Within DFT (r2SCAN), calcium palladium silicide (Ca₂PdSi₂) (C2/m, #12) is found to have an imaginary part of the interband dielectric function at 0.5 eV of 40, an imaginary part of the interband dielectric function at 0.75 eV of 20, an imaginary part of the interband dielectric function at 1 eV of 13, an imaginary part of the interband dielectric function at 1.25 eV of 11, an imaginary part of the interband dielectric function at 1.5 eV of 12 and an imaginary part of the interband dielectric function at 2 eV of 11.
Within DFT (r2SCAN), rhombohedral pyrochlore La₃Zn₂Sb₃O₁₄ is found to have a bulk modulus of 166 GPa.
barium indium aluminum oxide (Ba₂InAlO₅) (Imma, #74) was studied in DFT (r2SCAN), where its modulus of rigidity equals 60.0 GPa, its Young modulus equals 153 GPa, its transverse contraction ratio equals 0.28, its mass density equals 5.98 g/cm3, its bulk modulus B equals 112 GPa and its A^U equals 0.19.
C₁₇H₁₆O₂ (P-1, #2) was studied in r²SCAN+rVV10, where its mean atoms-in-molecules (AIM) charge on C equals 0.06 e, its mean atoms-in-molecules (AIM) charge on H equals 0.09 e and its mean atoms-in-molecules (AIM) charge on O equals -1.24 e.
C₂H₆NI₂ (P-1, #2) was studied in r²SCAN+rVV10, where its 24 component of the elastic stiffness tensor in Voigt notation equals 1.5 GPa, its 25 component of the elastic stiffness tensor in Voigt notation equals -1.9 GPa, its 26 component of the elastic stiffness tensor in Voigt notation equals 0.8 GPa, its 34 component of the elastic stiffness tensor in Voigt notation equals 0.4 GPa, its 35 component of the elastic stiffness tensor in Voigt notation equals 3.7 GPa and its 36 component of the elastic stiffness tensor in Voigt notation equals -1.8 GPa.
Within DFT (r2SCAN), the 121Sb Mössbauer resonance in Ni₅GeSb (P4/mmm, #123) is found to have a Sb Mössbauer shift δ (w.r.t. InSb) of 2.20 mm/s, a Sb quadrupole coupling constant of 3.03 mm/s, an antimony electric field gradient (V_zz) of -6.91 ×10²¹ V/m² and a Sb quadrupolar asymmetry parameter η_Q of 0.00.
BaSr₂Ir intermetallic (Cmcm, #63) was studied in r²SCAN+rVV10, where its barium electric field gradient (V_zz) equals 3.15 ×10²¹ V/m², its Ba quadrupolar asymmetry parameter η_Q equals 0.62, its absolute value of the nuclear quadrupole coupling constant of barium equals 18.0 MHz, its highest-frequency Ba NQR line equals 9.54 MHz, its strontium electric field gradient (V_zz) equals 2.97 ×10²¹ V/m² and its Sr quadrupolar asymmetry parameter η_Q equals 0.05.
Mg₂RhBi intermetallic (P4/mmm, #123) was studied in DFT (r2SCAN), where its perceptual lightness L* equals 85, its colour parameter a* equals 3, its CIELAB b* equals 5 and its C* (CIELAB color) equals 5.